Compound; Symmetry; Case; Method; Remark; Result
InAl2Sb3; Cc; T = 300 K; r²SCAN+rVV10; -; "frequency below which heat is carried (50%) 30 cm-1; frequency below which heat is carried (90%) 79 cm-1"
SrSi6N8; Imm2; -; r2SCAN meta-GGA; -; "highest mode slope 2.8 cm-1/GPa; highest mode Gruneisen parameter 0.40; least Gruneisen parameter of modes from 50 cm-1 -0.12; bulk modulus 161 GPa"
Mg(HSeO3)2·4H2O; C2/c; -; r²SCAN and r²SCAN+rVV10; -; highest polar longitudinal frequency 3509 cm-1
Li3SbO4; P2/c; negative charge carriers (e⁻); HSE06 + SOC; -; "highest power factor over relaxation time (300 K) 3.1 ×10¹⁰ W/(m K² s); highest power factor over relaxation time (600 K) 8.4 ×10¹⁰ W/(m K² s); highest power factor over relaxation time (900 K) 15 ×10¹⁰ W/(m K² s)"
WNiP2; P63/mmc; -; r2SCAN meta-GGA; -; "electron phonon coupling lambda 0.28; three lowest branches share of lambda 49 %; superconducting temperature 0.00 K; superconducting temperature anisotropic 0.00 K; Sommerfeld coefficient with phonon enhancement 2.8 mJ/(K² mol of formula units); states of both spins at Fermi level 0.23 per eV per atom"
Mg2OSe; Pmmn; negative charge carriers (e⁻); r²SCAN + SOC; -; "highest power factor over relaxation time (300 K) 7.3 ×10¹⁰ W/(m K² s); highest power factor over relaxation time (600 K) 26 ×10¹⁰ W/(m K² s); highest power factor over relaxation time (900 K) 51 ×10¹⁰ W/(m K² s)"
α-CaAlF5; C2/c; Ca 2p core level, reference: calcium, in space group 225; r2SCAN meta-GGA; -; "binding energy from the valence band top 343.83 eV; binding energy shift -2.37 eV; initial state part of the shift -6.57 eV; screening part of the shift 4.20 eV"
CuHg2BSe4; I-4; -; r2SCAN meta-GGA; -; states at Fermi level with spin-orbit coupling 0.001 per eV per atom
CuTaS3; Pnma; T = 600 K; r2SCAN meta-GGA; -; "frequency below which heat is carried (50%) 40 cm-1; frequency below which heat is carried (90%) 92 cm-1"
BaInAlF6; P3m1; -; r2SCAN meta-GGA; -; "electron Frohlich coupling 6.43; hole Frohlich coupling 9.49; mean longitudinal polar phonon 36 meV"
SrGaSbO; P63mc; hole transport; r²SCAN + SOC; -; "highest power factor over relaxation time (with a coefficient of at least 100 microvolt per K, 600 K) 11 ×10¹⁰ W/(m K² s); highest power factor over relaxation time (with a coefficient of at least 100 microvolt per K, 900 K) 18 ×10¹⁰ W/(m K² s)"
Sr6YSc(BO3)6; R-3; negative charge carriers (e⁻); r²SCAN + SOC; The electrons are so heavy that they may hop rather than move in bands, which the calculation assumes; "Seebeck coefficient at 300 K (doping 1e+18 per cm³) -695 μV/K; Seebeck coefficient at 300 K (doping 1e+19 per cm³) -497 μV/K; Seebeck coefficient at 300 K (doping 1e+20 per cm³) -306 μV/K; Seebeck coefficient at 300 K (doping 1e+21 per cm³) -136 μV/K"
LaTaN3; Cm; at 600 K; r2SCAN meta-GGA; -; "lattice thermal conductivity (a) 3.0 W/(m K); lattice thermal conductivity (b) 5.2 W/(m K); lattice thermal conductivity (c) 2.7 W/(m K)"
AlSbO3; R-3; -; r²SCAN+rVV10; -; formation energy -2.4 eV/atom
AgCuZnSiTe4; I-4; -; r²SCAN+rVV10 and r²SCAN; -; "largest shear thickness coupling k2 0.1 %; largest clamped film e31f 0.06 C/m²; largest harvesting figure 0 GPa"
tetragonal NbO(PO4); -; -; r2SCAN meta-GGA; -; static dielectric constant 11